InSn (P-6m2) / HSE12 / electronic density of states near the Fermi level (within about 0.2 eV) 0.455 states/eV per atom / average band velocity magnitude at E_F 12.89 10⁵ m/s
FeCoGa (I4mm), (100) surface, 4.3 Å film / r2SCAN meta-GGA / electronic density of states near the Fermi level (within about 0.2 eV) 0.710 states/eV per atom / near-E_F spin polarization -58.50 % / max. atomic spin moment m_s 3.108 μB
(010) Nb3WMo2 surface (Cm), 8.0 Å slab / HSE06 hybrid DFT / electronic density of states near the Fermi level (within about 0.2 eV) 0.768 states/eV per atom
(100) La2AlSi surface (P21/m), 11.7 Å slab / DFT (PBEsol) / electronic density of states near the Fermi level (within about 0.2 eV) 1.167 states/eV per atom